DFT results

| Formula | Space group | Theory | Remark | Enthalpy of mixing ΔH_mix with respect to pure P63/mmc magnesium and P63/mmc zinc [meV/atom] |
|---|---|---|---|---|
| MgZn3 | P63/mmc | DFT (r2SCAN) | doubtful: the cell and its end members may not have kept one structure | -55.89 |